First-principles data

- La5Tc2O12 (space group C2/m): r²SCAN VB1–VB2 splitting in the spin channel of the VBM 0.01 eV